With r2SCAN, we obtain for Cl substituting for Cu at the Σ5 (310)[001] symmetric tilt grain boundary in fcc Cu (one Cl atom per 0.20 nm² of boundary, pulled along its normal at 0 K with the lateral lattice held, 40-site bicrystal 3.6 Å across at its narrowest with boundaries 12 Å apart) (remark: not checked against measurements; a rearranged structure's, as its atoms slid first; usually a few % past an instability) a σ_ideal (peak normal tensile stress) of 8.7 GPa.
With transition-state theory with Eckart tunneling on PW6B95-D3(BJ)//ωB97X-D3(BJ), we obtain for the bimolecular gas-phase abstraction step NH2 + SiCl(CH3)3 → NH3 + SiCl(CH2)(CH3)2 a log₁₀ of the rate coefficient in cm³ molecule⁻¹ s⁻¹ at 100 °C in the high-pressure limit of -15.8, a log₁₀ of the rate coefficient in cm³ molecule⁻¹ s⁻¹ at 200 °C in the high-pressure limit of -15.4, a log₁₀ of the rate coefficient in cm³ molecule⁻¹ s⁻¹ at 300 °C in the high-pressure limit of -15.0 and a log₁₀ of the rate coefficient in cm³ molecule⁻¹ s⁻¹ at 400 °C in the high-pressure limit of -14.7.
Calculations on CH2C(CH2)NCHC* dissociation to CH2C(CH2)N* and CHC* on Si-precovered, Si-terminated NiSi2(111) (15.6 added atoms/nm²) (simulation cell of 1.15 nm² in the surface plane) with RPBE//rev-vdW-DF2 (remark: the surface itself rearranges; the barrier may be too high, as the path starts above the reactants' lowest state) yield a forward activation barrier from the adsorbed reactant of 1.34 eV.
With harmonic transition-state theory on rev-vdW-DF2, we obtain for the reaction cyclo[C(CH2CH3)(O)CHCCHCH]* → cyclo[C(CH2CH3)(O)CHCCCH]* + H* on Ir(100) (remark: this method missed its lab check on barriers) a base-10 logarithm of the forward reaction rate constant in s⁻¹ at 200 °C of 9.2, a base-10 logarithm of the forward reaction rate constant in s⁻¹ at 300 °C of 9.9, a base-10 logarithm of the forward reaction rate constant in s⁻¹ at 400 °C of 10.4 and a log10 of the reverse reaction rate per site in s⁻¹ at unit coverages and 300 °C of 8.0.
With r2SCAN, we obtain for interstitial H near the interface of HfO2/SiO2 on Si(110) (1.8 Å into the amorphous SiO2 from interface 1, the upper (110) face of Si against SiO2, bonded to 1 O at charge +1, bonded to 1 Hf + 1 Si at charge -1, Fermi level at the VBM of Si, against H2 molecules) (remark: one site in one model; the H stays a proton, with its electrons on the stack's own atoms; not checked against measurements) a ΔHf (q = 0) of 1.43 eV.
Calculations on S-doped AlAs (F-43m, 3.4×10²⁰ cm⁻³, 1.56% of As sites substituted) (non-SOC calculation, ordered array of neutral impurities, host at its undoped r2SCAN lattice constants) with TASK on r2SCAN geometries (remark: not checked against measurements) yield a Fermi level position above the CBM (pristine host, same electron density, compensating jellium) of 0.233 eV.
With harmonic transition-state theory on r2SCAN+rVV10//rev-vdW-DF2, we obtain for the reaction Si3H8* → SiH3SiH2SiH2* + H* on Ru/Si-terminated CsCl-type RuSi(110) precovered with 2.1 tmm per nm² (0.97 nm² cell, tmm: trimethylenemethane) (remark: the same calculation in rev-vdW-DF2 missed its lab check on clean surfaces' barriers; the surface itself rearranges; an adsorbate has partly split) a log10 of the reverse reaction rate per site in s⁻¹ at unit coverages and 300 °C of -0.2.
With PBEsol on HSE06 geometries, we obtain for an O vacancy with added 2 H (charge +4; 6.8 Å into the amorphous In3GaZn2O8 from the interface; nearest its centre are O at 1.4 Å, In at 2.0 Å and In at 2.0 Å) in a stack of amorphous Al2O3 film on amorphous In3GaZn2O8 (remark: atoms' shifts narrowly missed their lab check; one small model of the interface; includes a wider rearrangement of the stack; an unsure alignment; the passivant doesn't stay bonded at the defect; the defect has rebonded away from its first site) a defect-induced Ga 2p core-level binding-energy shift without final-state effects, for an individual atom 5.6 Å from the defect centre of 0.14 eV.
Calculations on the reaction TiCl4 → TiCl3* + Cl* (dissociative adsorption) on bare m-HfO2(-111) (periodic cell with a 1.31 nm² cross section) with transition-state theory on r2SCAN+rVV10 (remark: this method missed its lab check on barriers) yield a common logarithm of the rate coefficient in s⁻¹ for reaction from the adsorbed state at T = 100 °C of 7.3, a common logarithm of the rate coefficient in s⁻¹ for reaction from the adsorbed state at T = 200 °C of 8.3, a common logarithm of the rate coefficient in s⁻¹ for reaction from the adsorbed state at T = 300 °C of 9.0 and a common logarithm of the rate coefficient in s⁻¹ for reaction from the adsorbed state at T = 400 °C of 9.5.
Calculations on the band of the Si-N stretch of NH bonded to Al and Si (mixed with the skeletal bend at Si bonded to three C and N; one mode per cell) at the reacting site after the step N-H* + SiMe3(NMe2) → N-SiMe3* + HNMe2 on (10-10) surface of AlN with one NH2 group bonded to each outermost aluminum and one hydrogen atom to each outermost nitrogen (lateral cell size 0.9 nm²) with r2SCAN+rVV10 (remark: the product may have lower forms) yield a harmonic frequency of 927 cm^-1.
With LAK on r2SCAN geometries, we obtain for a Ga atom (bonded to 4 O; 3.83 Å from the defect) at an O vacancy holding one H (charge -1; as H on metal; the missing O was bonded to 1 Ga and 2 Zn; nearest metals Zn at 1.5 Å, Zn at 2.1 Å, Ga at 2.7 Å, Ga at 2.9 Å and Ga at 3.4 Å) in amorphous Ga-Zn oxide (Ga:Zn = 1:1) (remark: such values missed their lab check; a learned potential made the glass; metals trap two of the electrons) a C_Q(⁷¹Ga) of 15.1 MHz.
Calculations on Ba-doped SrTiO3 perovskite (4 Ba replacing Sr per 8 f.u.) (one quasi-random cell, (111) film clamped to the lattice of SrRuO3, space group Cc) with PBEsol (remark: not checked against measurements; for one orientation of the dopants) yield a total-energy difference (strained minus stress-free cell) of 12.5 meV per formula unit, an average in-plane stress σ_avg (> 0 for tension) of -3.5 GPa and an epitaxial strain (biaxial, positive if tensile) of -1.04 %.